Calculated properties

- Tl5LaS4 (C2/m): r²SCAN+rVV10 shifted to the HSE06 gap theoretical onset above band gap 0.98 eV, onset of direct absorption at 10 per μm 2.13 eV, direct absorption at 589 nm 8.5 per μm, efficiency of an ideal solar cell 0.5 μm thick by direct absorption 9.7 %
- C₉H₇N₃ (P-1, triclinic): r²SCAN+rVV10 shifted to the HSE06 gap theoretical onset above band gap 0.25 eV, onset of direct absorption at 10 per μm 2.91 eV, direct absorption at 589 nm 0.00 per μm, efficiency of an ideal solar cell 0.5 μm thick by direct absorption 5.5 %
- CoGeAsO₆ (C2/c, monoclinic): r²SCAN+U shifted to the HSE06 gap theoretical onset above band gap 0.12 eV, onset of direct absorption at 10 per μm 2.47 eV, direct absorption at 589 nm 0.00 per μm, efficiency of an ideal solar cell 0.5 μm thick by direct absorption 15.5 %
- LiBa3US6 (R-3c): r²SCAN+rVV10 shifted to the HSE06 gap theoretical onset above band gap 0.48 eV, onset of direct absorption at 10 per μm 3.47 eV, direct absorption at 589 nm 0.00 per μm, efficiency of an ideal solar cell 0.5 μm thick by direct absorption 2.7 %
- barium lead telluride Ba₂PbTe₃ (Immm, orthorhombic): r²SCAN shifted to the HSE06 gap with spin–orbit coupling theoretical onset above band gap 0.10 eV, onset of direct absorption at 10 per μm 1.88 eV, efficiency of an ideal solar cell 0.5 μm thick by direct absorption 24.2 %
- CsNaMoS4 (P21/m): r²SCAN+rVV10 shifted to the HSE06 gap theoretical onset above band gap 0.34 eV, onset of direct absorption at 10 per μm 2.59 eV, direct absorption at 589 nm 0.00 per μm, efficiency of an ideal solar cell 0.5 μm thick by direct absorption 11.0 %
- Ag4TiS4 (I-42m): r²SCAN shifted to the HSE06 gap theoretical onset above band gap 0.56 eV, onset of direct absorption at 10 per μm 2.90 eV, direct absorption at 589 nm 0.00 per μm, efficiency of an ideal solar cell 0.5 μm thick by direct absorption 6.8 %
- Sc₃O₃Se (R-3, rhombohedral): r²SCAN shifted to the HSE06 gap theoretical onset above band gap 0.68 eV, onset of direct absorption at 10 per μm 1.59 eV, direct absorption at 589 nm 57 per μm, efficiency of an ideal solar cell 0.5 μm thick by direct absorption 12.4 %
- Rb3TbSb2Te6 (C2/m): r²SCAN+rVV10 shifted to the HSE06 gap (remark: 4f levels left out) theoretical onset above band gap 0.17 eV, onset of direct absorption at 10 per μm 2.10 eV, efficiency of an ideal solar cell 0.5 μm thick by direct absorption 19.8 %
- cesium vanadium fluoride Cs₃VF₈ (P6₃mc, hexagonal): r²SCAN shifted to the HSE06 gap theoretical onset above band gap 0.06 eV, onset of direct absorption at 10 per μm 1.99 eV, efficiency of an ideal solar cell 0.5 μm thick by direct absorption 14.6 %
- MnSe5 (P2/m): r²SCAN+rVV10 shifted to the HSE06 gap theoretical onset above band gap 0.37 eV, onset of direct absorption at 10 per μm 1.07 eV, direct absorption at 589 nm 59 per μm, efficiency of an ideal solar cell 0.5 μm thick by direct absorption 9.9 %
- TlBS₃ (Cc, monoclinic): r²SCAN shifted to the HSE06 gap theoretical onset above band gap 0.47 eV, onset of direct absorption at 10 per μm 3.28 eV, direct absorption at 589 nm 0.00 per μm, efficiency of an ideal solar cell 0.5 μm thick by direct absorption 3.5 %
- praseodymium neodymium nitride PrNdN₂ (R-3m, rhombohedral): r²SCAN shifted to the HSE06 gap (remark: 4f levels left out) theoretical onset above band gap 0.11 eV, onset of direct absorption at 10 per μm 0.72 eV, direct absorption at 589 nm 24 per μm, efficiency of an ideal solar cell 0.5 μm thick by direct absorption 16.4 %
- Cu₂BeGeS₄ (I-42m, tetragonal): r²SCAN shifted to the HSE06 gap theoretical onset above band gap 0.12 eV, onset of direct absorption at 10 per μm 2.75 eV, direct absorption at 589 nm 3.6 per μm, efficiency of an ideal solar cell 0.5 μm thick by direct absorption 25.9 %
- MoS2 (P-6m2): r²SCAN+rVV10 shifted to the HSE06 gap theoretical onset above band gap 0.56 eV, onset of direct absorption at 10 per μm 2.20 eV, direct absorption at 589 nm 2.0 per μm, efficiency of an ideal solar cell 0.5 μm thick by direct absorption 14.0 %
- SrLaAgTeS2 (Cmcm): r²SCAN+rVV10 shifted to the HSE06 gap theoretical onset above band gap 1.01 eV, onset of direct absorption at 10 per μm 3.22 eV, direct absorption at 589 nm 0.25 per μm, efficiency of an ideal solar cell 0.5 μm thick by direct absorption 9.4 %
- C₁₄H₁₇ClN₂O₃ (P-1, triclinic): r²SCAN+rVV10 shifted to the HSE06 gap theoretical onset above band gap 0.05 eV, onset of direct absorption at 10 per μm 2.98 eV, direct absorption at 589 nm 0.00 per μm, efficiency of an ideal solar cell 0.5 μm thick by direct absorption 6.4 %
- CuHgMn2O6 (C2/m): r²SCAN+U shifted to the HSE06 gap theoretical onset above band gap 0.82 eV, onset of direct absorption at 10 per μm 3.65 eV, direct absorption at 589 nm 0.00 per μm, efficiency of an ideal solar cell 0.5 μm thick by direct absorption 4.4 %
- lanthanum magnesium tungsten oxide La₂MgWO₆ (P-1, triclinic): r²SCAN+U shifted to the HSE06 gap theoretical onset above band gap 0.25 eV, onset of direct absorption at 10 per μm 3.00 eV, direct absorption at 589 nm 0.027 per μm, efficiency of an ideal solar cell 0.5 μm thick by direct absorption 12.4 %
- Ba₃GeSe₅ (Pnma, orthorhombic): r²SCAN+rVV10 shifted to the HSE06 gap theoretical onset above band gap 0.22 eV, onset of direct absorption at 10 per μm 3.05 eV, direct absorption at 589 nm 0.00 per μm, efficiency of an ideal solar cell 0.5 μm thick by direct absorption 10.4 %
- SrTeSe2 (Pmn21): r²SCAN+rVV10 shifted to the HSE06 gap theoretical onset above band gap 0.37 eV, onset of direct absorption at 10 per μm 2.05 eV, direct absorption at 589 nm 14 per μm, efficiency of an ideal solar cell 0.5 μm thick by direct absorption 20.7 %
- sodium thallium osmium fluoride NaTlOsF₆ (P312, trigonal): r²SCAN shifted to the HSE06 gap theoretical onset above band gap 0.05 eV, onset of direct absorption at 10 per μm 5.28 eV, direct absorption at 589 nm 0.00 per μm, efficiency of an ideal solar cell 0.5 μm thick by direct absorption 4.0 %
- CsCe2CuSeS3 (Cmcm): r²SCAN+rVV10 shifted to the HSE06 gap theoretical onset above band gap 0.48 eV, onset of direct absorption at 10 per μm 3.92 eV, direct absorption at 589 nm 0.00 per μm, efficiency of an ideal solar cell 0.5 μm thick by direct absorption 9.8 %
- SmZnPO (R-3m, rhombohedral): r²SCAN shifted to the HSE06 gap (remark: 4f levels left out) theoretical onset above band gap 0.67 eV, onset of direct absorption at 10 per μm 3.31 eV, direct absorption at 589 nm 0.00 per μm, efficiency of an ideal solar cell 0.5 μm thick by direct absorption 8.1 %